formula, space group, system, functional, remark, surface formation energy [J m⁻²]
monoclinic La2Mn2CGe2, #12, "(010) surface, 6.1 Å film", PBEsol, -, 1.7
Ti3Zn2Ga, P4/mmm, "(110) surface, 4.0 Å film", r²SCAN, -, 1.8
trigonal HgSnS, #156, "(11-20) surface, 9.9 Å film", HSE06, doubtful: it includes the strain energy of another functional's geometry, 0.0
orthorhombic BaSrSi, #62, "(100) surface, 4.2 Å film", r²SCAN, -, 0.5
tetragonal VCo8, #139, "(110) surface, 5.2 Å film", PBEsol, doubtful, 3.1
tetragonal Ag2CuInSe4, #121, "(100) surface, 7.1 Å film", optB88-vdW, doubtful: it includes the strain energy of another functional's geometry, 0.3
hexagonal Co3Ni2Ag, #187, "(11-20) surface, 7.6 Å film", HSE06, doubtful: it includes the strain energy of another functional's geometry, 1.1
tetragonal Zr4CoAg, #123, "(110) surface, 4.5 Å film", HSE06, doubtful: it includes the strain energy of another functional's geometry, 1.8
Co2NiCu, P3m1, "(11-20) surface, 4.9 Å film", HSE06, doubtful: it includes the strain energy of another functional's geometry, 1.7
tetragonal IrCu8, #139, "(100) surface, 7.6 Å film", HSE06, doubtful: it includes the strain energy of another functional's geometry, 1.5
tetragonal Rh5AgIn4, #123, "(110) surface, 9.0 Å film", PBEsol, -, 1.5
hexagonal Ta2NbVN4, #187, "(11-20) surface, 5.8 Å film", r²SCAN, -, 3.0
orthorhombic Ba2AuCu, #38, "(010) surface, 4.5 Å film", AM05, doubtful: it includes the strain energy of another functional's geometry, 0.7
orthorhombic Sc2TiRu3Si3, #38, "(010) surface, 17.4 Å film", MACE-MPA-0 (machine-learned potential), -, 2.1
rhombohedral BaZnAl2, #166, "(11-20) surface, 8.6 Å film", TM, doubtful: it includes the strain energy of another functional's geometry, 0.8
rhombohedral SrAu6Ge, #166, "(11-20) surface, 13.7 Å film", r²SCAN, -, 0.8